DFT results

1. (2×2)-O_hcp/Ru(0001) at θ_O = 0.25, surface Ru atom (bonded to 9 Ru, and to N of the adsorbate; 1.2 Å below the adsorbate-free surface's top heavy atom) beside intact adsorbed N2, θ = 0.99 nm⁻²: r²SCAN+rVV10 shortest Ru-Ru bond distance 2.62 angstrom, longest Ru–Ru bond length 2.71 angstrom, d(Ru–N_ads) 1.99 angstrom